First-principles data

Within transition-state theory on rev-vdW-DF2//r2SCAN+rVV10, the reaction O-ZrI3* + NH3 → O-ZrI2(NH2)* + HI (co-reactant's ligand exchange; following O-H* + ZrI4 → O-ZrI3* + HI; the grafted Zr is bonded to one O and one OH of the surface) on (101)-oriented alpha-cristobalite SiO$_2$ with a silanol number of 4.9 OH/nm2 (all single silanols) (cell area 1.63 nm²) (remark: r2SCAN+rVV10 missed its lab check on barriers; the products lie above the transition state) is found to have a log10 of the rate constant (s⁻¹) for reaction from the adsorbed state at 400 °C of 1.9.